Task: estimate the r2SCAN+U result for monoclinic Cr3KO8 (C2/m).
Answer: theoretical least direct gap 2.04 eV

Task: estimate the r2SCAN+rVV10 result for 1T-NiLi2O2.
Answer: formation energy -1.7 eV/atom

Task: estimate the GGA-PBE result for monoclinic MnLi2F5 (C2/c).
Answer: bulk modulus 47 GPa

Task: estimate the r2SCAN+U+rVV10 result for orthorhombic CrBr2 (Pnnm).
Answer: magnetic moment 1.3 μB/atom